At the SevenNet-l3i5 (machine-learned potential) level, CrPt (Pmma) (-2% biaxial strain in the (001) plane) shows a volume of 13.5 Å³ per atom.
At the DFT-HSE06 level, Ag3GeS4 (Pmn21) (remark: doubtful: it includes the strain energy of another functional's geometry) shows a formation energy of -0.18 eV per atom.
At the DFT-PBEsol level, monoclinic IrSbTe (P2_1/c) shows a volume of 22.8 Å³ per atom.
According to MACE-MPA-0 (machine-learned potential), tetragonal Co2NiIn (P4/mmm) (remark: doubtful: it relaxed to a cell whose proportions differ from the given one's by over 8%) has a bulk modulus of 155 GPa.
At the DD-r2SCANH level, YTaO4 (Cmc21) shows a calculated band gap of 5.78 eV. Experiment gives YTaO4 (phase not stated) an optical gap of 5.2 eV (luminescence excitation spectrum).
According to r2SCAN+SOC, monoclinic AgInSn (C2/m) (+2% uniaxial strain along [001], other dimensions held) has a density of states within about 0.2 eV of the Fermi level of 0.447 states/eV per atom.
According to DFT-r2SCAN, orthorhombic Ba2Lu2O5 (Ima2) (+1.5% biaxial strain in the (100) plane) has an electron effective mass of 0.51 electron masses.
At the DFT-PBEsol level, orthorhombic PdGeS (Pca2_1) shows an extinction coefficient at 193 nm of 1.779.